At the DFT-PBEsol level, interstitial H at the asymmetric 52.2° grain boundary (3 -4 0)/(2 -11 10) (Σ75) in bcc Mo (site ranked 190 of 210 from the most stable by a learned potential, 0.67 solute atoms per nm²) (remark: not checked against measurements) shows a segregation energy from its most stable site in bulk Mo (negative if bound) of -0.08 eV.